Computed values

Formula & Symmetry & Theory & Remark & Elastic constant C11 [GPa] & Elastic constant C12 [GPa] & Elastic constant C13 [GPa] & Elastic constant C33 [GPa] & Elastic constant C44 [GPa] \\
\hline
Ba2SnBi2 & P4/mbm & DFT-PBEsol & doubtful: the cell is unstable against strain in DFT & 19.03 & 61.26 & 24.27 & 63.00 & 20.43 \\